DFT results

RuAl2Si in P6_3/mmc
functional: r²SCAN
calculated density: 5.19 g cm⁻³
signed distance to the hull of all other phases (positive above): 71 meV atom⁻¹
cohesive energy: 5.04 eV atom⁻¹
DOS(E_F): 0.46 per eV per atom

SnOS in P2/m
functional: r2SCAN+rVV10
mean atomic volume: 17.4 Å³/atom